Computed values

MgGeO3 (magnesium metagermanate) (Cm), Ge-site Ga (6-fold site), dopant: Ga, 25% / DFT (PBEsol) / unit-cell parameter a: 12.76 Å / length of lattice vector b: 2.996 Å / lattice parameter c: 5.924 Å / ⟨dNN⟩ (dopant site, 6-fold coordination): 2.035 Å / relative change in volume per atom: 1.694 %
Na3AsS4 (sodium thioarsenate) (I-43m), As-site Ge, site fraction 1/4 / DFT (PBEsol) / unit-cell parameter a: 6.976 Å / ⟨dNN⟩ (dopant site, 4-fold coordination): 2.226 Å / relative change in volume per atom: -0.778 %
inverse spinel magnesium gallate (Imma), neutral Ga vacancy (4-fold site), 28-atom host supercell / DFT (r2SCAN) / total magnetic moment per cell: 3 μB / largest atomic spin magnetic moment: 0.679 μB
Pt2Si (diplatinum silicide) (I4/mmm), Si-site Ga, site fraction 1/8 / DFT (PBEsol) (remark: doubtful: the cells may differ in a second way, such as a distortion that only some of them made, so their differences needn't come from the stated change) / energy of substitution: 0.73 eV